Compound & Space group & Case & Theory & Remark & Result \\
\hline
Ge3SeTe2 & P3m1 & P substituting for Se, 1 in 4 & revTPSS & doubtful: it includes the strain energy of another functional's geometry & substitutional energy 0.9 eV \\
TiMo2S6 & Cm & 2D form, 2-layer-thick film & r2SCAN+D3(BJ) & - & ionization potential (IP) 6.2 eV \\
TiSi2C3 & P3m1 & (11-20) slab, film thickness 7.8 Å & DFT-r2SCAN & - & mean NN distance 1.864 angstrom; film thickness measured between the outermost atomic centers 6.633 angstrom; shortest nearest-neighbor distance 1.791 angstrom \\
NaCuF3 & Pnma & - & r2SCAN+D4 & doubtful & hole conductivity effective mass (directional harmonic mean) 7.120 m0 \\
PbSnSSe & Pm & sheet, 2 layers & GAM & doubtful & ionization potential (IP) 4.8 eV \\
FePd2Ni6 & C2/m & - & EAM (force field) & - & lowest q = 0 optical phonon frequency ν_opt (minus sign if imaginary) 121.4 cm^-1 \\
Sc4SbTe3 & Cmmm & - & DFT-PBEsol & - & mean atomic volume 25 Å3/atom \\
Zr3Pd4 & R-3 & Li substituting for Pd (site 2 of 3), 1 in 16 & DFT-r2SCAN & - & D(E) averaged from about 0.4 eV below to about 0.4 eV above E_F 0.699 states/eV per atom \\
MgNiSi & Pnma & (010) slab, film thickness 11.9 Å & MS-B86bl & doubtful: it includes the strain energy of another functional's geometry & surface energy γ 1.5 J/m^2 \\
ordered CdSe0.4S0.2Te0.4 & Imm2 & - & SevenNet-l3i5+D3(BJ) (machine-learned potential) & - & transverse wave speed c_T in a polycrystalline solid 1.474 km s⁻¹; Debye temperature from elastic wave velocities 159.2 K \\
alpha-GeTe & R3m & V substituting for Ge, 1 in 16 & DFT-r2SCAN & doubtful & substitutional energy -0.5 eV \\
MgZr2 & C2/m & - & SevenNet-l3i5 (machine-learned potential) & - & mean atomic volume 24 Å3/atom \\